Simulation summary

HBr adsorbed on bare 4H-SiC(11-20), coverage 0.93 per nm², intact by r²SCAN+rVV10 (remark: at best metastable, as a reacted form is lower in r2SCAN+rVV10) → min. d(Br–Si), adsorbate Br to surface Si 2.58 Å, maximum change in Br–H bond length upon adsorption 0.024 Å
α-quartz GeO2 (P3121), B on Ge's site, charge -1, C2 symmetry, local vibrational mode: the 4th highest of 4, mostly of atoms other than the defect's B, in a phonon gap by r2SCAN (remark: its lab check passed, but had no case like this) → Δω_harm (¹¹B→¹⁰B at defect B) 1.0 cm-1
rutile titanium dioxide (P4₂/mnm), iridium substitutional on titanium (IrTi), charge +2, spin 3/2, about D2h symmetry, nucleus: O with 1 Ir at 1.94 Å and 2 Ti at 2.01 to 2.02 Å, 1.94 Å from the atom with the most spin, mean of 2 alike by r²SCAN on HSE06 geometries → ¹⁷O quadrupole coupling constant -5.33 MHz, net spin within the atom's Voronoi cell 0.108 electrons
bare Cu(111), In atom (bonded to 3 C, and to 3 Cu of the surface) of intact adsorbed InCp, coverage 1.14 per nm² by PBEsol ΔSCF on r²SCAN+rVV10 geometries (remark: not checked against measurements) → core-level In 3d5/2 binding-energy shift (relative to In bonded to 5 C in gaseous InCp, after adding the adsorbate-free surface's work function) -1.46 eV
capacitor stack at 0 V (film: wurtzite Ga₀.₆₇Sc₀.₃₃N (0001), both electrodes: B-terminated TiB₂ (0001)), 8 cation planes thick, ordered alloy with zigzag chains of the rarer cation, AlB2-type TiB2 strained to fit the film, single domain, planes counted from the interface that the polarization points away from by r²SCAN+rVV10 (remark: not checked against measurements; the electrode is strained by up to 5.3%; an electrode reconstructed; an interface reacted) → local density of states at the Fermi energy in cation plane 1 0.043 per eV per cation, local density of states at the Fermi energy in cation plane 2 0.0040 per eV per cation, local density of states at the Fermi energy in cation plane 3 0.00045 per eV per cation, local density of states at the Fermi energy in cation plane 4 0.00013 per eV per cation, local density of states at the Fermi energy in cation plane 5 0.00066 per eV per cation, local density of states at the Fermi energy in cation plane 6 0.0030 per eV per cation
amorphous Ga-Zn mixed oxide with a molar Ga-to-Zn ratio of 2:1, Ga atom (bonded to 4 O; 3.51 Å from the defect) at an O vacancy (charge +2; the missing O was bonded to 2 Ga and 1 Zn; nearest metals Zn at 1.9 Å, Ga at 1.9 Å, Ga at 3.0 Å, Zn at 3.3 Å and Ga at 3.5 Å) by r2SCAN (remark: such values missed their lab check; a learned potential made the glass; the sign means little, as η is near 1) → C_Q(⁷¹Ga) 16.5 MHz, asymmetry parameter η of the electric field gradient tensor 0.97
Ru₂Al₃ (I4/mmm), tungsten substitutional on aluminum (WAl), lowest-energy inequivalent site by r2SCAN (remark: not checked against measurements) → defect formation energy of dissolved W, chemical potentials fixed by bulk W and bulk Al 0.93 eV
GeS₂ in non-crystalline form, one N2 molecule, single-cell bottleneck, center-to-nearest-atom distance 2.39 Å in the pristine glass, closest approach 2.88 Å between N and S, evaluated at the transition state by r²SCAN+rVV10 (remark: a learned potential made the glass; the top is approximate, as no saddle converged) → harmonic vibrational frequency of the guest's highest mode with the glass atoms frozen 2480 cm-1, harmonic vibrational frequency of the guest's 2nd highest mode with the glass atoms frozen 200 cm-1, 3rd highest harmonic vibrational wavenumber of the guest in the rigid glass 170 cm-1, 4th largest harmonic wavenumber of the guest species with the host immobilized 150 cm-1, 5th largest harmonic wavenumber of the guest species with the host immobilized 150 cm-1
bare (10-10)-oriented GaN surface, ordered monolayer of the carboxylic acid C19H38O2 (R-COOH → RCOO* + H*, R = octadecyl, H* on a surface anion), molecular coverage 2.43 nm⁻², 2 per periodic cell by BEEF-vdW on rev-vdW-DF2 geometries (remark: not checked against measurements) → monolayer formation energy per molecule from the uncoated substrate and the vapor (negative values favorable) -4.28 eV
sinoite (disilicon dinitride oxide), oxygen–boron complex (ON–BSi), charge state 0, C1 symmetry by RPBE at r²SCAN's lattice → B-O bond distance at the defect site 1.395 Å, ⟨d(O–Si)⟩ over 2 Si neighbors of the defect O 1.658 Å
model 2 of an amorphous SiO₂ film on amorphous InGaZnO₄, added F atom (bonded to 1 Si at 1.64 Å and 1 In at 2.30 Å with an angle of 130°; 0.5 Å into the amorphous SiO2 from the interface) at an O vacancy with added F (charge +1; 0.5 Å into the amorphous SiO2 from the interface) in a stack by HSE06 ΔSCF (remark: atoms' shifts narrowly missed their lab check; one small model of the interface; includes a wider rearrangement of the stack) → F 1s core-level binding energy referenced to the a-InGaZnO₄ VBM (calibrated against one experimental line) 685.43 eV
β-Si₃N₄(0001) with surface densities of 6.0 nm⁻² for NH₂ and 6.0 nm⁻² for NH, band of the Hf-N stretch of N bonded to two C and Hf (one mode per cell) at the reacting site before the step N-Hf(NH2)(NEtMe)2* + NH3 → N-Hf(NH2)2(NEtMe)* + HNEtMe (earlier: Hf(NEtMe)4 binds at N-H and loses NEtMe as HNEtMe, then NH3 replaces the grafted group's NEtMe with NH2, releasing HNEtMe), in-plane cell area of 1.5 nm² by rev-vdW-DF2 (remark: not checked against measurements; less sure, as it couples to atoms that were held) → infrared intensity per cell for polarization perpendicular to the surface 0.0 km/mol
N₂H₄(ads) → NH₂NH(ads) + H(ads) on Ru(0001) at an O precoverage of 5.9 nm⁻², in-plane cell area 1.02 nm² by RPBE//rev-vdW-DF2 (remark: any barrier to entering the layer is left out) → saddle-point energy with respect to the gaseous reactant 0.25 eV
wurtzite AlN (P63mc), Mg on Al's site, net spin 1 μB at charge 0 and 0 μB at charge -1 by HSE06 (remark: from an extrapolated curve; such barriers missed their lab check, and real ones can be far lower) → classical hole capture barrier at charge -1 from the configuration coordinate diagram 0.00 eV, hole capture barrier from Marcus theory (initial charge state -1) 0.00 eV
gas-phase silylation Ni(CH2CHCH2)Cp + SiHCl3 → Ni(SiCl3)Cp + CH3CHCH2 by ωB97M-V//ωB97X-D3(BJ) (remark: not checked against measurements; part of the path wasn't followed, so the barrier may be higher) → enthalpy of activation at 298 K (singlet pathway, from separated reactants) 53.1 kJ/mol
surface dissociation step RuCl₃* + * → RuCl₂* + Cl* on Al/Ru-terminated RuAl(110) by rev-vdW-DF2 → length of the breaking Ru-Cl bond in the transition state 3.06 Å, magnitude of the TS imaginary frequency with the slab atoms held fixed 71 cm-1, net Bader charge of the adsorbate at the transition state -1.82 e, ZPVE correction to the forward barrier height -0.01 eV
AlH(CH₃)₂* + CuI* → AlH(CH₃)₂I* + Cu* on Al/Cu-terminated η2-CuAl(001) (b < c < a setting) by rev-vdW-DF2 (remark: this method puts whole depositions too far uphill) → reaction energy for separately adsorbed reactants and products 0.53 eV
pristine amorphous Al₂O₃, etch step *AlBr2 + HBr(g) → *AlBr2-Br + H (on 1 Br) (HBr splitting its H-Br bond; once the site has reacted with 2 HBr), site Al initially bonded to O (1.70 Å), O (1.78 Å), O (1.83 Å) and Br (2.29 Å), 1.11 nm² cell by r²SCAN+rVV10 (remark: one patch of a glass that a learned potential made; the path only exchanges a proton, and ends with the molecule whole; the reference surface relaxed to a lower form; the site starts with other ligands than the equation's; so low a frequency is only rough) → lower bound on the imaginary frequency of the transition state 17 cm-1
Q³ α-cristobalite SiO₂(101) surface (4.9 SiOH nm⁻²), band of the bend of OH bonded to Si (mixed with the Si-O stretch of OH bonded to Hf and Si; motion of the slab's own bonds; one mode per cell) at the reacting site after the step O-Hf(OMe)3* + H2S → O-Hf(OMe)2(SH)* + MeOH (earlier: Hf(OMe)4 monomer binds at O-H and loses OMe as MeOH), in-plane cell area of 1.6 nm² by r²SCAN+rVV10 (remark: not checked against measurements; the product may have lower forms; less sure, as it couples to atoms that were held) → infrared intensity per cell for polarization perpendicular to the surface 100 km/mol
interstitial H near the a-Al₂O₃/a-SiO₂ interface, d = 4.7 Å from interface 1 into a-SiO₂, bonding: 1 O (q = +1), 1 Si (q = -1) by TASK (remark: one site in one model; a metastable level in HSE06; the H stays a proton, with its electrons on the stack's own atoms; not converged with the cell's size; the same calculation in HSE06 missed its lab check) → (0/-1) charge transition level above the VBM of amorphous Al₂O₃ 3.15 eV
fluorinated monoclinic HfO2(-111), with 18.3 F per nm², ligand transfer F* + AlCl(CH3)2 → CH3* + AlFCl(CH3), which hands CH3 to a top Hf atom (originally bonded to 5 F and 3 O), 1.31 nm² cell by ωB97M-V//r²SCAN+rVV10 (remark: not checked against measurements; other bonds change too; the starting site has a lower form; the surface is metastable, as it has a lower form) → ΔE_reaction, most strongly bound state found to noninteracting products 1.91 eV
the reaction Ni(CH2CHCH2)* + O* → Ni* + CH2CHCH2O* on Ni(111) by optB88-vdW//rev-vdW-DF2 (remark: the same calculation in rev-vdW-DF2 missed its lab check; only an estimate, as no saddle converged) → ETS − EIS, with the reactants adsorbed separately as the initial state 1.49 eV
polar orthorhombic (Pca21) Hf0.5Zr0.5O2 with Be on 3.12% of the cation sites and compensating vacancies on 1.56% of the O sites, clamped to the polar phase's (001) plane at 0% biaxial strain, in its own lowest orientation, one quasi-random Zr16Hf15BeO63 cell by r2SCAN (remark: not checked against measurements) → ΔE relative to the polar Pca2_1 film 0.0 meV per formula unit
amorphous In-Ga oxide (In:Ga = 1:5), O atom (bonded to 3 Ga at 1.81 to 1.94 Å) (the lower in coupling of 2 such), defect-free, quenched sample 3 by HSE06 on r²SCAN geometries (remark: such values missed their lab check; a learned potential made the glass) → electric quadrupole coupling constant C_Q of the O-17 nucleus 4.32 MHz
Mn-decorated Σ7(321)/[-111] STGB in bcc-Mo, dopant on Mo site, 5.38 dopant atoms/nm² by r2SCAN (remark: the solute changed the boundary's structure; the functionals differ on the solute's moment) → magnetic moment of the Mn solute 2.18 Bohr magnetons
monoclinic gallium oxide, hydrogen–zirconium complex (Hᵢ–Zr(Ga)), Cs-symmetric center with net charge 0 at a 6-coordinated gallium position by RPBE at r²SCAN's lattice → average H–Ga bond length (2 bonds of the defect H, 80-site supercell, single k-point) 1.826 Å
aqueous-phase rupture of the Si–O linkage by HF in gallium silicate modeled as the cluster Si(OH)₃-OGa(OH)₂(H₂O), plus 3 explicit H2O, etchant conc. 1 M, proceeding associatively by ωB97M-V/C-PCM//B3LYP-D4 (remark: this method missed its lab check; the metal has fewer neighbors than in many solids, so may react far more easily than its film; the metal may hold too few waters; forms with a further bridge, which can be much lower, were left out) → Gibbs free energy barrier at 25 °C (largest rise from the reactants or any preceding minimum) 59.0 kJ/mol, base-10 logarithm of the per-bond Eyring rate in s⁻¹ at 25 °C and an etchant concentration of 1 mol L⁻¹ 2.5
C (Fd-3m), Na on C's site, charge -2, spin 1/2, about C3v symmetry, nucleus: C with 3 C at 1.47 Å and 1 Na at 1.86 Å, with the most spin by DD-PBE0 on HSE06 geometries → carbon-13 contact hyperfine coupling 80.5 MHz, dipolar ¹³C hyperfine coupling constant T (A∥ = a_iso + 2T) 72.1 MHz, net spin within the atom's Voronoi cell 0.568 electrons
elementary step AlCl₄* → AlCl₃* + Cl* on the Al/Cu-terminated θ-CuAl₂(101) surface by r²SCAN+rVV10//rev-vdW-DF2 (remark: this method puts whole depositions too far uphill) → reaction energy for separately adsorbed reactants and products -0.77 eV
(11-27) twinning boundary in the WC-type phase of TaN by PBEsol + Landauer transport (remark: the same calculation in r2SCAN missed its lab check on pure metals' clean boundaries; sensitive to the cell, as the crystal has few channels) → area-normalized resistance 52.6 fΩ m², electron reflection coefficient R (mean) 63.5 %, Landauer conductance per unit area 0.01208 ×10¹⁵ S/m²
amorphous Ga-Zn mixed oxide with a molar Ga-to-Zn ratio of 1:1, Zn atom (bonded to 4 O; 3.96 Å from the defect) at an O vacancy holding one H (charge +1; as H on metal; the missing O was bonded to 2 Ga and 2 Zn; nearest metals Ga at 1.8 Å, Ga at 2.1 Å, Zn at 2.4 Å, Zn at 2.4 Å and Zn at 3.5 Å) by HSE06 on r²SCAN geometries (remark: such values missed their lab check; a learned potential made the glass) → ⁶⁷Zn quadrupolar coupling constant C_Q 14.0 MHz
CH2OH adsorbed on Ir(100) by r²SCAN+rVV10//rev-vdW-DF2 (remark: the same calculation in rev-vdW-DF2 missed its lab check; some starts fell apart, so it may be short-lived) → formation energy E_f with respect to gaseous CH₄, H₂O and H₂ 0.52 eV